Calculated properties

Compound  Space group  Case  Method  Remark  Result
HfO2  Pca21  S migration by the interstitial mechanism, path: the lowest for long-range travel along one line, charge -2  r2SCAN  a rival form or path lies close; not checked against measurements  migration barrier at a hydrostatic volumetric strain of -1.5% 1.028 eV; migration barrier at a hydrostatic volumetric strain of +1.5% 1.055 eV; Em at +2% biaxial (001) in-plane strain 1.146 eV; migration energy at -1% strain under uniaxial stress along [100] 1.061 eV; migration energy at +1% strain under uniaxial stress along [100] 1.040 eV
H-terminated Si(001)-(2×1)  -  reaction Si3H8(g) + H* → Si2H5* + SiH4(g) (exchange with a surface group; the molecule's Si atom gives one of its own H atoms to the leaving group, and takes the surface's) at a surface Ge atom next to Si, 2.36 nm² cell  r²SCAN+rVV10  -  ΔZPE‡ (transition state minus adsorbed state) -0.05 eV; difference in zero-point energy between the transition state and the separated reactants -0.01 eV; zero-point energy correction to the adsorption energy before reaction 0.04 eV; zero-point vibrational contribution to the energy of reaction, from isolated reactants to isolated products 0.00 eV
O vacancy near the amorphous HfO2/amorphous In3GaZn2O8 interface  -  0.5 Å into the amorphous In3GaZn2O8 from interface 1, total charge +1, reaction: H in the O vacancy → the vacancy + H on a nearby anion  r²SCAN + harmonic transition-state theory  one path at one site in one model; the products have a lower arrangement; only H's modes are counted; no tunnelling; not checked against measurements  reverse-rate isotope ratio, H over D, at T = 125 °C 4.2; reverse-rate isotope ratio, H over D, at T = 400 °C 2.4
Ca2SnO4 member of the Ruddlesden-Popper homologous series  -  stress-free, space group Pbca, the ideal Ruddlesden-Popper cell's axes a ≤ b  PBEsol on r²SCAN+rVV10 geometries  this method missed its lab check  a-axis high-frequency permittivity ε∞ 3.97; b-axis optical permittivity 3.97; high-frequency dielectric constant along c 3.87
α-Al2O3  R-3c  interstitial Mo  r2SCAN  the spin is unsure; a lower state may be missing  number of unpaired spins in charge state +6 0.0; number of unpaired spins in charge state +2 2; number of unpaired spins in charge state +1 1; number of unpaired spins in charge state 0 0.0; number of unpaired spins in charge state -4 0.0; Mo site-projected magnetic moment inside the PAW augmentation sphere, defect charge +2 1.67 μB
amorphous In-Zn-O with In:Zn = 1:1  -  O atom (bonded to 3 In; 3.43 Å from the defect) at interstitial H (charge -1; as a hydroxyl; nearest metals In at 2.7 Å, In at 2.7 Å, In at 2.9 Å, In at 3.1 Å and Zn at 3.1 Å)  r2SCAN  such values missed their lab check; a learned potential made the glass; it may ionize in a larger cell; metals trap two of the electrons, and in HSE06 such forms are almost never as stable as charge +1; includes a lasting rearrangement of the glass  C_Q(¹⁷O) 5.31 MHz; quadrupole asymmetry parameter η 0.20
beta-Si3N4  P63/m  interstitial N, charge +2, spin 1/2, about Cs symmetry, nucleus: N with 1 N at 1.17 Å and 1 Si at 1.74 Å, part of the defect and with the most spin  HSE06  -  local p-channel spin population (PAW-sphere projection) 0.430 electrons
amorphous In-Ga-Zn oxide (In:Ga:Zn = 5:1:6)  -  Zn atom (bonded to 4 O; 3.84 Å from the defect) at an O vacancy holding two H (charge 0; as two H on metals; the missing O was bonded to 2 In and 1 Ga; nearest metals Ga at 1.8 Å, In at 2.1 Å, Zn at 3.0 Å, In at 3.2 Å and Zn at 3.4 Å)  HSE06 on r²SCAN geometries  such values missed their lab check; a learned potential made the glass; includes a lasting rearrangement of the glass; the sign means little, as η is near 1  ⁶⁷Zn NQCC (C_Q) 14.4 MHz
reaction CO* → C* + O* on Si-terminated hexagonal MoSi2(10-11)  -  -  r²SCAN+rVV10//rev-vdW-DF2  not checked against measurements  reaction energy for separately adsorbed reactants and products -1.03 eV
low-density amorphous InGaZnO4 (5.24 g/cm³)  -  Ga atom (neighbours O at 1.83, 1.84 and 1.87 Å; H at 1.65 Å; nearest metal Zn at 3.10 Å; 1.65 Å from the defect) at an O vacancy holding one H (charge +1; as H on metal; the missing O was bonded to 1 Ga and 2 Zn; nearest metals Ga at 1.9 Å, Zn at 2.1 Å, Zn at 2.2 Å, Zn at 3.0 Å and Ga at 3.0 Å)  r2SCAN  such values missed their lab check; a learned potential made the glass; includes a lasting rearrangement of the glass  ⁷¹Ga QCC (C_Q) -14.4 MHz; quadrupole asymmetry parameter η 0.46
dissociative electron attachment to gas-phase InH2I yielding InH2⁻ + I  -  -  ωB97M-V//ωB97X-D3(BJ)  not checked against measurements  thermodynamic threshold energy at 0 K 1.64 eV
SiO2 (amorphous, Si:OH = 6:1, model formula Si36O75H6)  -  reaction Si-OH + HF → Si-F + H2O of one molecule with one Si-OH bond, at the bond with the lowest transition state found  r²SCAN on r²SCAN+rVV10 geometries  barely checked against measurements; the glass is a bond-switching model; probably about 0.2 eV too low, to judge by coupled cluster on molecules  activation energy Ea from the lowest-energy pre-reaction state at the bond 0.93 eV
the Σ11 (113)[1-10] symmetric tilt grain boundary in fcc Ir  -  -  RPBE  not checked against measurements  work of separation 4.70 J/m2
single N-for-O substitution in an amorphous oxide with cation composition In:Ga:Zn = 10:1:1  -  at an O site originally bonded to In at 2.07 Å, In at 2.10 Å, In at 2.16 Å  r2SCAN  a learned potential made the glass; not checked against measurements, and a related check on crystals missed; a single hole may be bound too weakly; one site in one model  Ec − ε(0/+) 0.74 eV; ε(0/+) − Ev 0.36 eV
a-In–Ga–Zn–O with cation ratio In:Ga:Zn = 3:1:1  -  In atom (bonded to 5 O; 2.59 Å from the defect) at an O vacancy holding one H (charge +1; as H on metal; the missing O was bonded to 2 In and 1 Ga; nearest metals Ga at 1.6 Å, In at 2.2 Å, In at 2.6 Å, In at 3.2 Å and In at 3.6 Å)  r2SCAN  not checked against measurements; a learned potential made the glass; without the cell's charged background, about 0.2 eV higher per unit of positive charge; with the core hole its sign may differ  In 1s BE shift (initial state only) vs. mean In BE of the defect-free film 0.76 eV; initial-state In 1s core-level binding energy shift relative to the same atom in the defect-free structure 0.30 eV
decomposition SiFI3* → SiFI2* + I* over Ni-terminated δ-Ni2Si(100), indexed with b < a < c  -  -  rev-vdW-DF2  -  length of the breaking Si-I bond in the transition state 2.67 angstrom; abs(ν_imag) at the TS, rigid slab 39 cm⁻¹; net Bader charge of the adsorbate at the transition state -0.16 e; ΔZPE‡ (forward) -0.03 eV
Co(CH3N(CH2)CH2CH2N(CH3)CH3)Cl2 adsorbed on the Al/Co-terminated CoAl(110) surface  -  -  rev-vdW-DF2  -  carbon–hydrogen bond length in the adsorbate 1.19 angstrom; max. Co-N bond length (adsorbate) 2.22 angstrom; max. C-N bond length (adsorbate) 1.52 angstrom; length of the C–C bond in the adsorbed state 1.51 angstrom; max. Co-Cl bond length (adsorbate) 2.44 angstrom
decomposition of chemisorbed or physisorbed CH3N(CH2)CH2CH2N(CH3)CH3 to surface-bound CH3N(CH2)CH2CHN(CH3)CH3 and H on Co/Si-terminated CoSi(100)  -  -  RPBE//rev-vdW-DF2  -  ETS − EIS, with the adsorbed reactant as initial state 1.03 eV
clean Cu(111) surface  -  inhibitor layer of butyl(dimethylamino)dimethylsilane (bound by SiMe2(nBu)(NMe2) → SiC8H20N* + ½ H2), 1.48 nm² cell  optB88-vdW//r²SCAN+rVV10  r2SCAN+rVV10 missed its lab check on layers' densities and losses  reaction energy per additional molecule on increasing the coverage from 0 to 0.7 nm⁻² -0.32 eV; reaction energy per additional molecule on increasing the coverage from 0.7 to 1.3 nm⁻² -0.53 eV; reaction energy per additional molecule on increasing the coverage from 1.3 to 2 nm⁻² 0.25 eV
nitrogen incorporated in place of oxygen in an amorphous In-Zn-O network (In-to-Zn ratio of 1 to 3)  -  at an O site originally bonded to Zn at 1.92 Å, Zn at 2.15 Å, In at 2.17 Å, In at 2.43 Å, Fermi level at the conduction band minimum, against ½N2 and ½O2  HSE06 (relaxed in HSE06)  a learned potential made the glass; not checked against measurements, and a related check on crystals missed; one site in one model; includes a lasting rearrangement of the glass  charged-state formation energy (q = 0) 4.87 eV; charged-state formation energy (q = -1) 3.88 eV
a-In–Ga–Zn–O with cation ratio In:Ga:Zn = 1:1:2  -  O atom (bonded to 2 In and 1 Ga; 3.30 Å from the defect) at interstitial H (charge -1; as a hydroxyl; nearest metals Ga at 2.5 Å, Zn at 2.8 Å, In at 2.9 Å, Ga at 3.0 Å and Zn at 3.3 Å)  HSE06 on r²SCAN geometries  such values missed their lab check; a learned potential made the glass; metals trap two of the electrons, and in HSE06 such forms are almost never as stable as charge +1; includes a lasting rearrangement of the glass  C_Q(¹⁷O) 5.76 MHz
hafnium(III) nitride  Fm-3m  oxygen atoms randomly occupying nitrogen lattice sites, 12.0 per 100 lattice sites, or 24% of the N sites  r²SCAN on PBEsol geometries  -  approx. Hf share of PDOS(EF) 84 %; approx. N share of PDOS(EF) 12 %; approx. O share of PDOS(EF) 4 %
amorphous SiO2 with 4.1 OH/nm²  -  band of the Si-O stretch of OH bonded to Si (mixed with the motion of the slab's own bonds; the lower in wavenumber of 2 such; one mode per cell) at the reacting site after the step O-H* + SiMe2(NMe2)2 → O-SiMe(NMe2)2* + CH4, 1.5 nm² cell  rev-vdW-DF2  such values missed their lab check in r2SCAN+rVV10; one small patch, and a learned potential made the glass; the product may have lower forms  harmonic vibrational wavenumber ν̃ 902 cm⁻¹
amorphous In-Ga-Zn oxide (In:Ga:Zn = 5:1:3)  -  In atom (bonded to 5 O at 2.07 to 2.17 Å) (the lower in coupling of 2 such), defect-free, quenched sample 4  HSE06 on r²SCAN geometries  such values missed their lab check, which had only other elements; a learned potential made the glass; the sign means little, as η is near 1  ¹¹⁵In quadrupole coupling C_Q (eQV_zz/h) 204 MHz